Simulation summary

At the SG4 level, Sb substituting for N in In4NP2As (Pmm2) (1 in 4) shows a DOS near E_F (about ±0.4 eV) of 0.077 states/eV per atom.
At the HSE06 level, tetragonal Al8Ag(110) (I4/mmm) (12.1 Å film) shows a workfunction of 4.48 eV.
According to r2SCAN, tetragonal AgCuMgI4 (I-4) has a formation energy per atom of -0.78 eV per atom.
At the HSE06 level, Sb on the Sn site (Sb_Sn) in hexagonal SnTaSe2 (P-6m2) (1 in 9) shows a DOS near E_F (about ±0.4 eV) of 0.295 states/eV per atom.
According to SCAN, a neutral Ga vacancy (site 2 of 2) in Ga3AlN4 (I-42m) (32-atom cell) has a net spin magnetization integrated over the cell of 1 Bohr magnetons and a largest single-site spin moment (m_max) of 0.198 Bohr magnetons.
According to PET-MAD-S 1.6 (machine-learned potential), orthorhombic ZnPdLa (Pnma) has a polycrystalline shear modulus in the Voigt-Reuss-Hill approximation of 18.74 GPa, a Hill Young's modulus E_H of 51.64 GPa, an isotropic Poisson ratio (VRH) of 0.378, a v_L (polycrystal) of 3.451 km s⁻¹, a transverse wave speed c_T in a polycrystalline solid of 1.530 km s⁻¹ and an elastic-constant Debye temperature T_D of 184.9 K.
According to PBEsol, GaV2C MAX phase(11-20) (7.3 Å film) has an E_surf of 3.00 J m⁻².
At the HSE12s level, the (110) surface of Sr2AuBi (Fm-3m) (11.1 Å film) shows a calculated band-gap energy of 0.49 eV.
According to PBEsol, Al on the Sn site (Al_Sn) in monoclinic Sn2In2AgAu7 (C2/m) (1 in 4) has a ΔE_sub of 0.24 eV.
According to LDA, orthorhombic AgRbO2(100) (Cmcm) (11.6 Å film) has an ionization energy of 4.19 eV.
According to WC, NiAs-type titanium monoselenide(11-20) (8.4 Å film) has a calculated band-gap energy of 0.00 eV.
At the HSE06 level, Zr on the Ru site (Zr_Ru) in tetragonal Al2Ru (I4/mmm) (1 in 9) (remark: doubtful: the moment doesn't fit the electron count, so bands are partly filled on this k-mesh) shows a calculated electronic gap between occupied and empty levels of 0.000 eV, a net spin magnetization integrated over the cell of 3.5 Bohr magnetons and a largest single-site spin moment (m_max) of 0.980 Bohr magnetons.
According to SOGGA, Li4MgCdCo2N4 (Pm) (remark: not the ground state) has a magnetic moment of 0.36 μB/atom.
According to r2SCAN, Ir on the Cr site (Ir_Cr) in A15 trichromium silicide (1 in 24) has a ΔE_sub of 0.31 eV.
According to r2SCAN, cubic AlY3(311) (Pm-3m) (8.5 Å film) has a calculated band-gap energy of 0.00 eV.
At the HSE06 level, orthorhombic GaInAg2Mg4S8 (Amm2) shows a median energy of optical excitations of 7.729 eV and a mixing energy relative to Mg2AgInS4 and Mg2AgGaS4 in the I-42m structure of 3.503 meV per atom.
At the HISS level, Mg6Pd2Zn (P-3m1) shows a DOS near E_F (about ±0.2 eV) of 0.222 states/eV per atom.
According to r2SCAN+rVV10, neutral interstitial Cu (Cu_i) in rhombohedral MoNiF6 (R-3) (32-atom cell) (remark: doubtful: the result may have an error that comes from the set-up or the analysis) has a largest single-site spin moment (m_max) of 1.729 Bohr magnetons.
At the PBEsol level, the (100) surface of Ba2HgAsBi (Cmc21) (9.5 Å film) shows an E_vac − E_CBM of 3.10 eV.
At the PBEsol level, the (110) surface of KO (Cmce) (9.6 Å film) shows an E_surf of 0.37 J m⁻².
According to r2SCAN, orthorhombic ordered MgS0.2Se0.8 (Immm) has a calculated largest eigenvalue gap in the neighborhood of the Fermi level of 2.500 eV and a calculated electronic gap between occupied and empty levels of 2.500 eV.
At the r2SCAN level, tetragonal Fe4ZrSi2(001) (P42/mnm) (7.3 Å film) shows a DOS near E_F (about ±0.2 eV) of 0.619 states/eV per atom, a spin polarisation in the vicinity of the Fermi level of -30.11 % and a largest single-site spin moment (m_max) of 2.867 Bohr magnetons.
According to PBEsol, tetragonal MnCuCs2Cl6(100) (I4/mmm) (14.4 Å film) has a magnetic moment of 0.40 μB/atom.
According to SG4, triclinic NbS2F2 (P-1) (remark: doubtful) has an effective mass of electrons of 2.52 m0.
According to r2SCAN, Zn12SiGe5O24 (P1) has an effective mass of electrons of 0.32 m0.
At the mBEEF level, orthorhombic AlCu2TeSe2 (Cmc21) (remark: doubtful: it includes the strain energy of another functional's geometry) shows a formation energy per atom of -0.41 eV per atom.
At the r2SCAN+rVV10 level, the (100) surface of Ta2Co (I4/mcm) (6.1 Å film) shows a workfunction of 3.60 eV.
According to r2SCAN, monoclinic WCa2SeO8 (P2/c) has a formation energy per atom of -2.35 eV per atom.
At the PBEsol level, Mn substituting for Fe in FeIr5 (P4/mmm) (1 in 8) shows a ΔE_sub of -0.48 eV.
According to r2SCAN+D3(BJ)-ATM+SOC, Sb on the Bi site (Sb_Bi) in cubic BiAu7 (Fm-3m) (1 in 4) has a ΔE_sub of -0.45 eV.
According to r2SCAN, W substituting for Al in B2 NiAl (Pm-3m) (1 in 16) has a ΔE_sub of 2.46 eV.
According to HSE06, N on the O site (N_O) (site 4 of 5) in triclinic Na2H4NiSe2O10 (P-1) (1 in 20) has a lattice parameter a of 5.527 Å, a length of lattice vector b of 5.990 Å, a c-axis lattice parameter of 7.295 Å, a ⟨d_NN⟩ at the dopant site of 1.723 Å and a ΔV_atom/V_atom of 0.785 %.